First-principles data

In2Se3-oct on GeS by r²SCAN+rVV10 (remark: unreliable, as it has next to no gap) -> areal binding energy 16.1 meV/Å², vdW gap width 3.24 Å, interfacial dipole 0.246 eV
cubic Y2Ti2O7 (100)/cubic Sc2O3 (100) interface by r²SCAN+rVV10 -> work of separation W_sep 1.37 J m⁻², minimum interfacial distance 1.91 Å, interfacial dipole -0.0567 eV
cubic SrSe (100)/cubic BaS (100) interface, fit 2 by r²SCAN+rVV10 -> work of separation W_sep 0.338 J m⁻², minimum interfacial distance 3.21 Å, interfacial dipole 0.309 eV
SrAg2F8 (I422) by r²SCAN -> strain ε of the best symmetry-retaining coincidence lattice with Ge(001) 1.6 %, MCIA on the germanium (001) substrate for mismatch up to 2% 32 Å², lattice mismatch strain with Ge(001) for the best simple match that retains symmetry 1.6 %, lattice mismatch strain with Ge(001) at the best simple match 1.6 %
Ge0.34375Si0.65625/Ge0.625Si0.375 (substrate: Si0.25Ge0.75(001)) by HSE06+SOC -> Ec(Si0.375Ge0.625) - Ec(Si0.65625Ge0.34375) 0.268 eV, Ev(Si0.65625Ge0.34375) - Ev(Si0.375Ge0.625) -0.152 eV, theoretical bandgap of Ge0.34375Si0.65625 0.754 eV, theoretical bandgap of Ge0.625Si0.375 0.869 eV
hexagonal Ti (0001)/orthorhombic Bi2TeO6 (111) stack by r²SCAN+rVV10 with HSE06 band edges (remark: this method failed a lab check: a barrier's change between two metals on one substrate) -> φBn 0.0765 eV, φBp 2.89 eV
cubic BaF2 (111)/trigonal SnS2 (0001) interface by r²SCAN+rVV10 -> work of separation W_sep 0.222 J m⁻², minimum interfacial distance 3.02 Å, interfacial dipole -0.0783 eV
Si (111)/Au interface by r²SCAN -> interfacial energy σ 0.468 J m⁻²
Na3Mg2Zn2Al3S10 (I-42d) by r²SCAN -> density 2.46 g cm⁻³, E_hull (compound itself excluded from the hull) 42 meV per atom, atomisation energy per atom 3.84 eV per atom
Fe5Co4Al (P4/mmm) by r²SCAN -> epitaxial strain on GaAs(001) (best simple symmetry-preserving lattice match) 0.1 %
rhombohedral AlF3 (01-12)/monoclinic NiWO4 (010) interface by r²SCAN+rVV10 -> work of separation W_sep 0.694 J m⁻², minimum interfacial distance 2.01 Å, interfacial dipole 0.168 eV
2D heterostructure SnS/GaS by r²SCAN+rVV10 with HSE06 band edges (remark: this method failed a lab check: barrier for holes) -> Ev(GaS) - Ev(SnS) -1.74 eV
cubic Si (110)/orthorhombic InGaN2 (100) [wurtzite (11-20)] interface by r²SCAN+rVV10 with HSE06 band edges -> Ev(Si) - Ev(InGaN2) 0.943 eV, Ec(Si) - Ec(InGaN2) 0.465 eV
hexagonal Ti3Al (10-10)/cubic GaSb (110) stack by r²SCAN+rVV10 with HSE06 band edges (remark: this method failed a lab check: a barrier's change between two metals on one substrate) -> φBn 0.459 eV, φBp 0.155 eV
cubic Ge (111)/tetragonal CaGeN2 (110) interface, fit 2 by r²SCAN+rVV10 with HSE06 band edges -> Ev(Ge) - Ev(CaGeN2) 2.10 eV, Ec(Ge) - Ec(CaGeN2) -1.24 eV
orthorhombic Ag2GeS3 (110)/tetragonal Na4OI2 (001) interface by r²SCAN+rVV10 -> work of separation W_sep 0.389 J m⁻², minimum interfacial distance 2.76 Å, interfacial dipole 1.10 eV
hexagonal La (0001)/orthorhombic AlGaN2 (010) [wurtzite (10-10)] interface by r²SCAN+rVV10 -> minimum interfacial distance 2.53 Å, interfacial dipole -0.762 eV
P4/nmm LaOBr(001) on P-3m1 CaMg2N2(0001) by r²SCAN+rVV10 with HSE06 band edges -> Ev(LaOBr) - Ev(CaMg2N2) -4.01 eV, Ec(LaOBr) - Ec(CaMg2N2) -2.29 eV
In0.4375Ga0.5625As/In0.4375Al0.5625As on In0.82Al0.18As(001) by HSE06+SOC -> Ec(In0.4375Al0.5625As) - Ec(In0.4375Ga0.5625As) 0.602 eV, Ev(In0.4375Ga0.5625As) - Ev(In0.4375Al0.5625As) 0.315 eV, theoretical bandgap of In0.4375Ga0.5625As 0.358 eV, theoretical bandgap of In0.4375Al0.5625As 1.27 eV
trigonal Nd2O3 (0001)/monoclinic PbTi3O7 (001) interface by r²SCAN+rVV10 with HSE06 band edges (remark: 4f levels left out) -> Ev(Nd2O3) - Ev(PbTi3O7) 0.409 eV, Ec(Nd2O3) - Ec(PbTi3O7) 2.40 eV
Zn5Si2O8(O2) (P42/ncm) by TASK -> theoretical TASK band gap indirectness (E_dir − Eg) 0.22 eV
hexagonal MoS2 (0001)/tetragonal MgF2 (100) interface, fit 2 by r²SCAN+rVV10 -> work of separation W_sep 0.197 J m⁻², minimum interfacial distance 3.01 Å, interfacial dipole 0.0204 eV
Si (111)/Ni2Si interface by r²SCAN -> interfacial energy σ 0.511 J m⁻²
Zn2Cr7Se3S6 (P-31m), (0001) surface by r²SCAN -> work function Φ 4.53 eV